Computed values

| crystal | system | theory | remark | result |
|---|---|---|---|---|
| amorphous In-Ga-Zn oxide (In:Ga:Zn = 3:1:1) | In atom (bonded to 5 O; 2.79 Å from the defect) at interstitial H (charge -1; as a hydroxyl; nearest metals In at 2.7 Å, In at 2.7 Å, In at 2.7 Å, In at 2.8 Å and Ga at 3.1 Å) | HSE06 on r²SCAN geometries | such values missed their lab check, which had only other elements; a learned potential made the glass; metals trap two of the electrons, and in HSE06 such forms are almost never as stable as charge +1; includes a lasting rearrangement of the glass; the sign means little, as η is near 1 | QCC C_Q for In-115 -124 MHz |
| a-InGaZnO$_{4}$ | In atom (bonded to 6 O; 3.29 Å from the defect) at an O vacancy with one H 2.4 Å away (charge -1; as H on metal; the missing O was bonded to 3 In and 1 Ga; the metals nearest to the vacant site are Ga at 1.4 Å, In at 1.9 Å, In at 2.1 Å, In at 2.5 Å and Ga at 3.4 Å) | LAK on r²SCAN geometries | such values missed their lab check, which had only other elements; a learned potential made the glass; it may ionize in a larger cell; metals trap two of the electrons, and in HSE06 such forms are almost never as stable as charge +1 | QCC C_Q for In-115 234 MHz |
| amorphous In-Ga-Zn-O (In:Ga:Zn = 10:1:1) | In atom (bonded to 6 O; 2.63 Å from the defect) at interstitial H (charge -1; as a hydroxyl; nearest metals In at 2.6 Å, In at 2.6 Å, In at 2.7 Å, In at 2.8 Å and In at 3.1 Å) | r2SCAN meta-GGA | such values missed their lab check, which had only other elements; a learned potential made the glass; it may ionize in a larger cell; metals trap two of the electrons, and in HSE06 such forms are almost never as stable as charge +1; the sign means little, as η is near 1 | QCC C_Q for In-115 119 MHz; η$_{Q}$ 0.97 |
| In-Zn-O in the amorphous phase (In:Zn at. ratio 5:1) | In atom (bonded to 6 O at 2.09 to 2.61 Å), defect-free, melt-quenched sample 3 | r²SCAN with semicore states | such values missed their lab check, which had only other elements; a learned potential made the glass | QCC C_Q for In-115 -261 MHz |
| In-Zn-O in the amorphous phase (In:Zn at. ratio 1:2) | In atom (bonded to 6 O; 2.74 Å from the defect) at interstitial H (charge +1; as a hydroxyl; nearest metals Zn at 2.2 Å, In at 2.5 Å, In at 2.7 Å, Zn at 2.8 Å and Zn at 2.9 Å) | r2SCAN meta-GGA | such values missed their lab check, which had only other elements; a learned potential made the glass | QCC C_Q for In-115 -289 MHz; η$_{Q}$ 0.81 |
| amorphous In-Ga oxide (In:Ga = 1:1) | In atom (bonded to 5 O; 3.27 Å from the defect) at an O vacancy holding two H (charge 0; as two H on metals; the missing O was bonded to 2 In and 2 Ga; nearest metals Ga at 2.2 Å, Ga at 2.2 Å, In at 2.3 Å, In at 2.8 Å and In at 3.4 Å) | LAK on r²SCAN geometries | such values missed their lab check, which had only other elements; a learned potential made the glass | QCC C_Q for In-115 -81 MHz |
| amorphous In-Zn oxide (In:Zn = 1:5) | In atom (bonded to 5 O; to 6 O without the defect; 2.50 Å from the defect) at an O vacancy (charge 0; the missing O was bonded to 1 In and 3 Zn; nearest metals Zn at 1.7 Å, Zn at 1.7 Å, Zn at 1.7 Å, In at 2.5 Å and In at 3.4 Å) | LAK on r²SCAN geometries | such values missed their lab check, which had only other elements; a learned potential made the glass | QCC C_Q for In-115 -192 MHz |
| In-Zn-O in the amorphous phase (In:Zn at. ratio 2:1) | In atom (bonded to 5 O; to 6 O without the defect; 2.24 Å from the defect) at an O vacancy with one H 3.8 Å away (charge -1; as H on metal; the missing O was bonded to 3 In and 1 Zn; the metals nearest to the vacant site are Zn at 1.8 Å, In at 1.8 Å, In at 2.2 Å, Zn at 2.9 Å and In at 3.2 Å) | HSE06 on r²SCAN geometries | such values missed their lab check, which had only other elements; a learned potential made the glass; it may ionize in a larger cell; metals trap two of the electrons, and in HSE06 such forms are almost never as stable as charge +1 | QCC C_Q for In-115 271 MHz |
| amorphous In-Ga-Zn-O (In:Ga:Zn = 2:1:2) | In atom (bonded to 6 O at 2.07 to 2.45 Å), defect-free, melt-quenched sample 7 | LAK on r²SCAN geometries | such values missed their lab check, which had only other elements; a learned potential made the glass | QCC C_Q for In-115 -332 MHz |
| In-Ga-O in the amorphous phase (In:Ga at. ratio 3:1) | In atom (neighbours O at 2.16, 2.18, 2.21, 2.29, 2.39 and 2.60 Å; H at 1.84 Å; nearest metal In at 3.28 Å; 1.84 Å from the defect) at interstitial H (charge -1; as H on metal; nearest metals In at 1.8 Å, In at 2.1 Å, In at 2.3 Å, In at 2.8 Å and In at 3.5 Å) | r2SCAN meta-GGA | such values missed their lab check, which had only other elements; a learned potential made the glass; usually not the lowest form at this charge; the sign means little, as η is near 1 | QCC C_Q for In-115 227 MHz; η$_{Q}$ 0.90 |
| amorphous In-Ga-Zn-O (In:Ga:Zn = 2:3:1) | In atom (bonded to 5 O at 2.04 to 2.38 Å), defect-free, melt-quenched sample 5 | r²SCAN with semicore states | such values missed their lab check, which had only other elements; a learned potential made the glass; the sign means little, as η is near 1 | QCC C_Q for In-115 -250 MHz |
| a-In$_{2}$O$_{3}$ | In atom (bonded to 6 O; 2.74 Å from the defect) at interstitial H (charge -1; as a hydroxyl; nearest metals In at 2.6 Å, In at 2.7 Å, In at 2.7 Å, In at 2.9 Å and In at 2.9 Å) | r2SCAN meta-GGA | such values missed their lab check, which had only other elements; a learned potential made the glass; metals trap two of the electrons, and in HSE06 such forms are almost never as stable as charge +1; includes a lasting rearrangement of the glass; the sign means little, as η is near 1 | QCC C_Q for In-115 -87 MHz; η$_{Q}$ 0.90 |
| amorphous In-Ga-Zn oxide (In:Ga:Zn = 3:2:1) | In atom (with a share of the trapped electrons; neighbours O at 2.14, 2.17, 2.21 and 2.37 Å; nearest metal Ga at 2.63 Å; 2.1 Å from the defect) at an O vacancy holding one H (charge -1; as H on metal; the missing O was bonded to 2 In, 1 Ga and 1 Zn; nearest metals Ga at 1.6 Å, In at 2.1 Å, In at 2.2 Å, Zn at 2.9 Å and Zn at 3.0 Å) | LAK on r²SCAN geometries | such values missed their lab check, which had only other elements; a learned potential made the glass; it may ionize in a larger cell; metals trap two of the electrons, and in HSE06 such forms are almost never as stable as charge +1 | QCC C_Q for In-115 -316 MHz; η$_{Q}$ 0.41 |
| In-Ga-O in the amorphous phase (In:Ga at. ratio 2:1) | In atom (neighbours O at 2.04, 2.15, 2.25, 2.25 and 2.44 Å; H at 1.77 Å; nearest metal Ga at 3.29 Å; 1.77 Å from the defect) at interstitial H (charge -1; as H on metal; nearest metals In at 1.8 Å, Ga at 2.5 Å, Ga at 2.8 Å, Ga at 2.9 Å and Ga at 3.0 Å) | LAK on r²SCAN geometries | such values missed their lab check, which had only other elements; a learned potential made the glass; usually not the lowest form at this charge; includes a lasting rearrangement of the glass | QCC C_Q for In-115 -444 MHz; η$_{Q}$ 0.60 |
| amorphous In-Ga-Zn oxide (In:Ga:Zn = 4:1:1) | In atom (bonded to 6 O; to 5 O without the defect; 2.69 Å from the defect) at interstitial H (charge -1; as a hydroxyl; nearest metals Zn at 2.5 Å, In at 2.5 Å, In at 2.7 Å, In at 2.8 Å and In at 3.0 Å) | HSE06 on r²SCAN geometries | such values missed their lab check, which had only other elements; a learned potential made the glass; metals trap two of the electrons, and in HSE06 such forms are almost never as stable as charge +1; includes a lasting rearrangement of the glass | QCC C_Q for In-115 -170 MHz |
| amorphous In-Ga-Zn-O (In:Ga:Zn = 2:1:3) | In atom (neighbours O at 2.08, 2.25, 2.26, 2.27 and 2.29 Å; H at 1.97 Å; nearest metal Zn at 2.91 Å; 1.97 Å from the defect) at an O vacancy holding one H (charge -1; as H on metal; the missing O was bonded to 3 In and 1 Zn; nearest metals In at 2.0 Å, In at 2.1 Å, Zn at 2.4 Å, Zn at 3.2 Å and Zn at 3.2 Å) | LAK on r²SCAN geometries | such values missed their lab check, which had only other elements; a learned potential made the glass; it may ionize in a larger cell; metals trap two of the electrons, and in HSE06 such forms are almost never as stable as charge +1; includes a lasting rearrangement of the glass | QCC C_Q for In-115 -147 MHz; η$_{Q}$ 0.30 |
| amorphous In-Ga-Zn oxide (In:Ga:Zn = 2:1:1) | In atom (bonded to 6 O at 2.05 to 2.53 Å), defect-free, quenched sample 8 | r²SCAN with semicore states | such values missed their lab check, which had only other elements; a learned potential made the glass | QCC C_Q for In-115 396 MHz |